SiO2(101) surface in the α-cristobalite phase with a silanol number of 4.9 OH/nm² (single silanols), etch step (*O)3HfF + HCl(g) → (*O)2HfClF···*OH (HCl adding across the Hf-O back bond; Hf in place of the reacting Si atom), periodic slab with a lateral area of 1.63 nm² by HSE06-D3(BJ)//r2SCAN+rVV10 (remark: not checked against measurements; a lower adsorbed state, with the proton already passed, may exist) -> ΔE_ads prior to reaction (< 0 when bound) -0.44 eV
splitting of Ti(CH3)(NH3)Cl3* into Ti(NH3)Cl3* + CH3* on the mixed nitrogen/titanium-terminated TiN(100) surface by r2SCAN+rVV10//rev-vdW-DF2 (remark: this method puts whole depositions too far uphill) -> ΔE of reaction with adsorbates at infinite separation 0.74 eV
H-passivated Si(110) with a single H bonded to every outermost Si atom, reaction Si-H* + SiHCl3 → Si-Cl* + SiH2Cl2, 1.25 nm² surface unit cell, gas-phase pressure of 10 Pa by transition-state theory on rev-vdW-DF2//r2SCAN+rVV10 (remark: this method missed its lab check on sticking probabilities) -> Arrhenius activation energy at 250 °C, relative to the adsorbed state 1.78 eV, log10 of the forward rate constant from the adsorbed state (s⁻¹) at 250 °C -5.3, lg(k_rev/s⁻¹), T = 250 °C -5.8, log10 γ (γ = reaction probability per collision) at 250 °C -19.3
gaseous AlMeBr⁻, singlet, anion of: bromo(methyl)aluminium by ωB97X-D3(BJ) -> Al partial atomic charge (Hirshfeld) -0.16 e, methyl ligand charge (Hirshfeld) -0.39 e, Br partial atomic charge (Hirshfeld) -0.45 e
atomic H adsorbed on N-terminated ε-TaN(10-11) by rev-vdW-DF2 -> closest H(ads)–Ta(surf) contact 1.94 Å
InGaZnO4 glass, reaction Ga-O + H2 → Ga-H + H-O of one molecule with one Ga-O bond, at one 2.13 Å bond picked for a low transition state, with the attacked Ga bonded to 5 O, and the leaving O to 2 Zn, 1 In and 1 Ga at angles of 93°, 121° and 129° to the bond by r2SCAN+rVV10 (remark: this method missed its lab check on reaction energies; a learned potential made the glass; the search is unsure in glasses with a metal; reducing the cations instead may be far more favourable) -> G(products) − G(reactants) at 25 °C with each gas at 1 bar 1.21 eV, G(products) − G(reactants) at 400 °C with each gas at 1 bar 1.71 eV, G(products) − G(reactants) at 900 °C with each gas at 1 bar 2.38 eV
antipolar orthorhombic (Pbca) HfO2 co-doped with 3.12 cat.% Gd and 3.12 cat.% Nb, cell and ions relaxed to zero stress, single Hf30GdNbO64 SQS cell by HSE06 on r2SCAN+rVV10 geometries (remark: not checked against measurements; 4f levels left out) -> highest occupied energy level vs. that of the polar Pca2_1 polymorph, aligned on the anions -0.13 eV, conduction-band offset relative to the polar Pca21 phase (anion-aligned) -0.02 eV
EtOH adsorbed on a free sheet of graphene, coverage 0.77 per nm², intact by r2SCAN+rVV10 -> net Bader charge of the adsorbate -0.01 e, adsorbate-induced work function change 0.24 eV
the gas-phase dissociation EtCHO → C2H5 + HCO, parent molecule: propanal by r2SCAN-D4//ωB97X-D3(BJ) (remark: not checked against measurements) -> bond dissociation energy at 0 K 3.26 eV
amorphous TiO2 with 4.1 OH per nm², ethanol adsorbed, 1.46 nm² cell by r2SCAN+rVV10 (remark: one patch of a glass that a learned potential made) -> closest approach of the molecule's O to any surface Ti atom 2.09 Å, closest approach of the molecule's H to any surface O atom 1.60 Å, adsorption-induced elongation of the molecule's longest-stretched O-H bond 4 %, net QTAIM (Bader) charge of the adsorbed species 0.07 e
non-crystalline Al2O3 with 7.2 surface OH groups per square nanometer, bis(ethylcyclopentadienyl)ruthenium adsorbed on a full inhibitor layer of acetylacetone (enol) (bound by Hacac + OH* → C5H7O2* + H2O; 3.6 per nm²), less one molecule per cell,, lateral cell area: 1.11 nm² by transition-state theory on rev-vdW-DF2//r2SCAN+rVV10 (remark: not checked against measurements; one patch of a glass that a learned potential made; the slab has a lower form; with estimated vibrations) -> base-10 logarithm of the rate constant for desorption of the intact molecule in s⁻¹ at 150 °C 11.8
amorphous In-Ga-Zn-O (In:Ga:Zn = 4:2:3), O atom (bonded to 1 In and 2 Zn; to 2 In and 2 Zn without the defect; 2.80 Å from the defect) at an O vacancy holding one H (charge -1; as H on metal; the missing O was bonded to 1 In, 1 Ga and 1 Zn; nearest metals Zn at 1.8 Å, In at 1.8 Å, In at 2.8 Å, In at 2.9 Å and Ga at 3.1 Å) by r²SCAN (remark: such values missed their lab check; a learned potential made the glass; metals trap two of the electrons, and in HSE06 such forms are almost never as stable as charge +1) -> nuclear quadrupole coupling constant C_Q of ¹⁷O -2.41 MHz, quadrupolar asymmetry 0.79
amorphous In-Zn-O with In:Zn = 1:5, O atom (bonded to 1 In and 3 Zn; 2.42 Å from the defect) at interstitial H (charge -1; as H on metal; nearest metals Zn at 1.6 Å, Zn at 1.7 Å, Zn at 2.7 Å, Zn at 2.8 Å and In at 2.8 Å) by LAK on r2SCAN geometries (remark: such values missed their lab check; a learned potential made the glass; usually not the lowest form at this charge) -> nuclear quadrupole coupling constant C_Q of ¹⁷O 2.19 MHz
Si2Cl6 adsorbed on bare Ir(111), coverage 0.98 per nm², reacted: split into SiCl2 (on Ir), SiCl3 (on Ir) and Cl (on Ir), 1 Si-Si and 2 Si-Cl bonds opened and 1 Si-Cl bond formed by r2SCAN+rVV10 (remark: this method missed its lab check; other products may be lower) -> energy change on reactive adsorption of the gas-phase molecule (negative if exothermic) -4.36 eV
gas-phase dissociation MgEt(OH)⁺ → Mg(OH)⁺ + C2H5 by ωB97M-V//ωB97X-D3(BJ) (remark: not checked against measurements) -> dissociation energy D_0 1.54 eV
hydroxylated (-111) surface of monoclinic ZrO2, with 4.5 bridging OH groups per nm², tricarbonyl(trimethylenemethane)ruthenium adsorbed on a full inhibitor layer of (dimethylamino)trimethylsilane (bound by SiMe3(NMe2) + H* → SiC3H9* + C2H7N; 3.0 per nm²), lateral cell area: 1.33 nm² by rev-vdW-DF2//r2SCAN+rVV10 (remark: not checked against measurements) -> non-dissociative adsorption energy (negative if bound) -0.39 eV